Computed values

TiTa6Rh in #38 by DFT-r2SCAN => bulk modulus 202 GPa